First-principles data

- InGaZnO<sub>4</sub> in the R3m structure with 25% Ta occupancy of the In positions (dopant density 3.1×10²¹ cm⁻³), Ga/Zn layer-ordered crystal, periodic neutral dopants, pristine r2SCAN cell, no SOC: r2SCAN (remark: not checked against measurements; its carriers are neither clearly free nor bound) magnetic moment per dopant 0.95 μB, magnetic moment on Ta 0.68 μB, magnetic moment on Ta's neighbors -0.02 μB
- β-Ga2O3 (C2/m) with W on 8.33% of the Ga sites (3.2×10²¹ cm⁻³), periodic array of neutral dopants, site beside 6 O, at the undoped r2SCAN lattice, site symmetry m, no spin-orbit coupling: TASK on r2SCAN geometries (remark: not checked against measurements) magnetic moment per dopant 3 μB, magnetic moment on W 2.41 μB, magnetic moment on W's neighbors 0.01 μB
- β-Ga2O3 (C2/m) with Ta on 2.5% of the Ga sites (9.5×10²⁰ cm⁻³), periodic array of neutral dopants, site beside 6 O, at the undoped r2SCAN lattice, no spin-orbit coupling: LAK on r2SCAN geometries (remark: not checked against measurements) magnetic moment per dopant 0.99 μB, magnetic moment on Ta 0.72 μB, magnetic moment on Ta's neighbors 0.01 μB
- Al-doped 3C-SiC (F-43m) with 3.12% of the C sites substituted (1.5×10²¹ cm⁻³), neutral dopants on a regular lattice, r2SCAN cell of the dopant-free crystal, SOC off: HSE06 on r2SCAN geometries (remark: not checked against measurements) magnetic moment per dopant 1 μB, magnetic moment on Al 0.14 μB, magnetic moment on Al's neighbors 0.20 μB